Simulation summary

r²SCAN+rVV10 run on NiAl(110) on LiF(001) (rock salt structure) finished: spacing = 2.30 Å
r²SCAN+rVV10 run on Pt(001) on ZrO2(001) (tetragonal zirconia structure) finished: spacing = 1.81 Å
r²SCAN+rVV10 run on Ru(0001)/andalusite-structured Al₂SiO₅(101) finished: spacing = 1.81 Å
r²SCAN+rVV10 run on Ir(001)/monazite-structured LaPO₄(010) finished: spacing = 2.04 Å
r²SCAN+rVV10 run on CuZn(110)/bixbyite-structured Sc₂O₃(110) finished: spacing = 2.17 Å
r²SCAN+rVV10 run on Cr(110)/SiO₂(0001) (quartz type) finished: spacing = 3.29 Å
r²SCAN+rVV10 run on Pb(111)/Al₂O₃(100) (β-gallia type) finished: spacing = 3.38 Å
r²SCAN+rVV10 run on Ag(001)/rock salt-structured NbN(110) finished: spacing = 2.19 Å
r²SCAN+rVV10 run on Ir(111)/rock salt-structured MgO(110) finished: spacing = 2.26 Å
r²SCAN+rVV10 run on Ir(001)/orthorhombic perovskite-structured SrHfO₃(001) finished: spacing = 1.95 Å
r²SCAN+rVV10 run on Rh(001)/HfO₂(101) (tetragonal zirconia type) finished: spacing = 1.63 Å
r²SCAN+rVV10 run on Nb(110)/Sr-terminated orthorhombic perovskite-structured SrZrO₃(101) finished: spacing = 2.46 Å
r²SCAN+rVV10 run on Hf(0001)/Hf-terminated orthorhombic perovskite-structured SrHfO₃(010) finished: spacing = 1.45 Å
r²SCAN+rVV10 run on Bi(0001) on HfO2(100) (polar orthorhombic hafnia structure) finished: spacing = 2.42 Å
r²SCAN+rVV10 run on Ni(111)/delafossite-structured CuAlO₂(011̄2) finished: spacing = 2.00 Å
r²SCAN+rVV10 run on Cd(0001)/rock salt-structured NaCl(001) finished: spacing = 3.57 Å
r²SCAN+rVV10 run on Cu(001)/GeO₂(110) (rutile type) finished: spacing = 1.67 Å
r²SCAN+rVV10 run on Ir(111) on Al2O3(100) (β-gallia structure) finished: spacing = 2.55 Å
r²SCAN+rVV10 run on Na(110)/rock salt-structured SrO(001) finished: spacing = 2.53 Å
r²SCAN+rVV10 run on Ag(001)/wurtzite-structured ZnO(101̄0) finished: spacing = 2.11 Å
r²SCAN+rVV10 run on Rh(111) on V2O5(001) (shcherbinaite structure) finished: spacing = 1.90 Å
r²SCAN+rVV10 run on Mo(110)/ZrO₂(110) (polar orthorhombic hafnia type) finished: spacing = 1.66 Å
r²SCAN+rVV10 run on Au(111)/rhombohedral perovskite-structured LaAlO₃(101̄0) finished: spacing = 1.93 Å
r²SCAN+rVV10 run on Ni(001)/orthorhombic perovskite-structured SrHfO₃(001) finished: spacing = 1.47 Å